GaHgCs2I3 (Immm, no. 71) by r2SCAN+rVV10 -> density of states at the Fermi level with spin-orbit coupling 0.014 per eV per atom
ZrCdBi2O6 (R3, no. 146) by r2SCAN shifted to the HSE06 gap -> direct absorption edge (α = 1 μm⁻¹) 4.33 eV, calculated absorption onset relative to the band gap 0.19 eV, direct absorption edge (α = 10 μm⁻¹) 4.35 eV, α at 589 nm (direct transitions only) 0.00 per μm, ideal solar cell efficiency η (thickness L = 0.5 μm, direct absorption) 0.0 %